Calculated properties

* CdGa2SnAs4 (space group I-42m), Sn-site Bi (Bi_Sn), site fraction 1/5: PET-OMat-S (machine-learned potential) substitution energy 1.10 eV
* Ca2Al2O5 (space group Ima2), O-site S (S_O) (site 3 of 3), site fraction 1/20: r2SCAN+D3(BJ)-ATM substitution energy 3.59 eV
* gamma-MoC, Mo-site Sb (Sb_Mo), site fraction 1/18: vdW-DF3-opt2 substitution energy 5.98 eV
* PdTe2 (space group P-3m1), Cl substituting for Te, 1 in 36: PBEsol substitution energy -0.06 eV
* Pd2Si (space group P31m), Si-site Li (Li_Si) (site 2 of 2), site fraction 1/9: HSE06 (remark: doubtful) substitution energy 0.98 eV
* B20 NiSi, Ni-site Rh (Rh_Ni), site fraction 1/16: PBEsol substitution energy -0.73 eV
* Sr2LaInTe4 (space group P2/m), Te-site Se (Se_Te) (next to 2 In, 1 La and 3 Sr), site fraction 1/16: HSE06 (remark: doubtful: it includes the strain energy of another functional's geometry) substitution energy -0.44 eV
* Fr2ThAt6 (space group Fm-3m), I substituting for At, 1 in 24: PET-MAD-S 1.6 (machine-learned potential) substitution energy -0.34 eV
* Sn3Si13 (space group Pm), Ga substituting for Sn (site 2 of 3), 1 in 6: HSE06 (remark: doubtful: it includes the strain energy of another functional's geometry) substitution energy -0.09 eV
* ZrPdSi (space group Pnma), Pd-site Cd (Cd_Pd), site fraction 1/8: PBEsol substitution energy 2.25 eV
* TiSi2C3 (space group Cm), Si-site Al (Al_Si) (site 1 of 4), site fraction 1/16: HSE06 (remark: doubtful: it includes the strain energy of another functional's geometry) substitution energy 1.65 eV
* AgBSe2 (space group P1), Se-site Sb (Sb_Se) (site 2 of 4), site fraction 1/16: BEEF-vdW (remark: doubtful: it includes the strain energy of another functional's geometry) substitution energy 2.28 eV
* YB6 (space group Pm-3m), Y-site Re (Re_Y), site fraction 1/8: HSE06 substitution energy 6.35 eV
* 2H-CuAlO2 (space group P63/mmc), S substituting for O, 1 in 16: r2SCAN (remark: doubtful) substitution energy 5.00 eV
* CaIrO4 (space group P2_1/c), Ir-site Pt (Pt_Ir), site fraction 1/4: BEEF-vdW (remark: doubtful: it includes the strain energy of another functional's geometry) substitution energy 1.42 eV
* L12 AuCu3, Cu-site In (In_Cu), site fraction 1/24: r2SCAN substitution energy 0.12 eV